DFT results

Q: What does LAK on r2SCAN geometries give for a Ga atom (bonded to 4 O; 3.98 Å from the defect) at an O vacancy (charge +2; the missing O was bonded to 1 In and 2 Zn; nearest metals Zn at 2.2 Å, In at 2.4 Å, Zn at 3.0 Å, Ga at 3.1 Å and Ga at 3.2 Å) in amorphous InGaZnO4 with a low mass density of 5.24 g cm⁻³ (remark: such values missed their lab check; a learned potential made the glass)?
A: The quadrupole coupling C_Q of ⁷¹Ga is -15.7 MHz.